DFT results

Calculations on monoclinic Sc4AlGaN6 (space group C2/m, No. 12) (+2.4% biaxial strain in the (001) plane) with GGA-PBEsol (remark: without LO-TO splitting) yield a highest phonon wavenumber at q = 0 (without LO–TO splitting) of 631 cm^-1.
Calculations on orthorhombic In3AsSb2 (space group Imm2, No. 44) with GGA-PBEsol (remark: without LO-TO splitting) yield a highest phonon wavenumber at q = 0 (without LO–TO splitting) of 211 cm^-1.